GGA-PBEsol run on BaSrZr2O6 in Pmm2 (remark: without LO-TO splitting) finished: highest-frequency Γ mode without LO–TO splitting = 750 cm⁻¹
GGA-PBEsol run on monoclinic ordered KGeBr1.5I1.5 in No. 8 finished: calculated Eg^dir = 0.582 eV